Formula  Space group  Case  Method  Remark  E_f [eV per atom]  experiment
MnPdAl₂  #123  -  RPA@PBEsol  doubtful: it includes the strain energy of another functional's geometry  -0.6  -
Cu₄Ge₂Se₃S₃  #25  SL with (m, n) = (2, 2)  GGA-PBEsol  -  -0.3  -
tetragonal BaO2  I4/mmm  -  HSE06  -  -2.0  formation enthalpy -630 kJ/mol (tetragonal, 298 K)
Rh₂PtTi₂Al₂  #160  SL with (m, n) = (1, 1)  GGA-PBEsol  -  -0.9  -
CaCoAuSi₂  #119  -  HSE06  doubtful  -0.5  -
ordered TiSi₀.₅Ge₀.₅  #14  SL with (m, n) = (2, 2)  r²SCAN  -  -0.7  -
CuAgSc₂S₄  #82  SL with (m, n) = (1, 1)  LDA  doubtful: it includes the strain energy of another functional's geometry  -1.3  -
Rh6FeIr  P-6m2  1 + 1 superlattice  r²SCAN  doubtful  -0.1  -
LaNiCu2  R3m  -  r²SCAN  -  -0.2  -
Ca₂Pt₂Cd  #71  -  LDA  doubtful: it includes the strain energy of another functional's geometry  -0.8  -
YInCO  #186  -  MACE-MPA-0 (machine-learned potential)  -  -1.2  -
Ga₄Se₃STe₂  #8  -  SevenNet-l3i5 (machine-learned potential)  -  -0.5  -
Sr₂CeZrN₄  #13  SL with (m, n) = (2, 2)  HSE06  -  -1.4  -
ScTiCuAl₃  #187  SL with (m, n) = (2, 2)  GGA-PBEsol  -  -0.4  -
Ge2SnPbC2  Imm2  1 + 1 superlattice  GGA-PBEsol  doubtful: the cells may differ in a second way, such as a distortion that only some of them made, so their differences needn't come from the stated change  0.8  -
RbBaP  #216  -  r²SCAN  -  -0.8  -